First-principles data

The etch step *RuF3 + *F → RuF4(g) (the Ru is an adatom, and takes F from the terrace) on Ru(0001) bearing 8.9 terrace F per nm² (surface area of 1.01 nm² per cell) was studied in rev-vdW-DF2//r2SCAN+rVV10 (remark: not checked against measurements; the path was followed in a higher electronic state), where its activation barrier relative to the initial state equals 0.05 eV and its reverse activation energy from the adsorbed products equals 0.32 eV.
MoO2Cl2 adsorbed on a full inhibitor layer of (dimethylamino)trimethylsilane (bound by SiMe3(NMe2) + H* → SiC3H9* + C2H7N; 3.0 per nm²), less one molecule per cell, on m-ZrO2(-111) hydroxylated with 4.5 bridging OH nm⁻² (A = 1.33 nm² per cell) was studied in rev-vdW-DF2//r2SCAN+rVV10 (remark: not checked against measurements; includes a rearrangement of the surface), where its molecular ΔE_ads (negative for binding) equals -1.67 eV.
Within ωB97M(2) with measured sublimation enthalpies, the reaction MoOCl4(g) + 2 SiH4(g) → Mo(s) + 2 SiCl2(g) + 4 H2(g) + 1/2 O2(g) (remark: the same calculation in ωB97M-V missed its lab check) is found to have a reaction enthalpy at 298 K of 1.99 eV.
Within DD-RSH-CAM, interstitial Al in 3R-MoS2 (R3m, No. 160) (remark: a lower state may be missing; this method missed its lab check) is found to have a minimum stable charge q_min of 0.00 e.
gaseous InH3(CO) (name: carbonyltrihydridoindium) was studied in ωB97X-D3(BJ), where its ZPE equals 0.667 eV, its lowest harmonic frequency equals 111 1/cm and its highest vibrational frequency in the harmonic approximation equals 2283 1/cm.
the reaction Rh(NH2)(OAc)2(g) + e⁻ → Rh(OAc)2⁺(g) + NH2⁻(g) + e⁻ was studied in PBE0-D3(BJ)//ωB97X-D3(BJ) (remark: not checked against measurements; a ground state's spin is unsure), where its thermodynamic energy threshold E_thr at 0 K equals 9.80 eV.
Within r2SCAN+rVV10, the reaction O-BCl2* + H → O-BCl* + HCl (ligand's removal by a hydrogen atom; following O-H* + BCl3 → O-BCl2* + HCl; the grafted B is bonded to one O of the surface) on α-cristobalite SiO2(101) with 4.9 single silanols per nm² (1.63 nm² cell) is found to have a zero-point vibrational energy (ZPVE) correction to the barrier height, measured from the adsorbed state of 0.05 eV, a ΔZPE of the transition state relative to the separated reactants of 0.08 eV, a zero-point energy correction to the adsorption energy before reaction of 0.03 eV and a change in the reaction energy on including ZPE, for separated reactants going to separated products of 0.10 eV.
An In atom (bonded to 6 O at 2.09 to 2.59 Å) in a-InGaZnO4 cooled at a rate of 270 × 10¹² K/s (quenched, defect-free, sample ID 2) was studied in HSE06 on r2SCAN geometries (remark: such values missed their lab check, which had only other elements; a learned potential made the glass; the sign means little, as η is near 1), where its ¹¹⁵In nuclear quadrupole coupling constant (C_Q) equals -253 MHz.